DFT results

* CaPd2GaGe (P4/nmm): r2SCAN ΔHf -0.8 eV per atom
* Ti5CuSb2 (C2/c), Sb_Cu^{0} center, 32-atom cell, from the pure elements: r2SCAN formation energy -1.6 eV
* PtTe5 (P2/m), (100) surface plane, 20.4 Å film: r2SCAN average nearest-neighbour interatomic distance 2.757 angstrom, separation of the film's two opposite outermost atomic planes 18.81 angstrom, shortest interatomic distance d_min 2.687 angstrom
* γ-InSe (R3m), sheet, 1 layer: PET-MAD-S 1.6+D3(BJ) (machine-learned potential) energy of cleavage 0.3 J m⁻²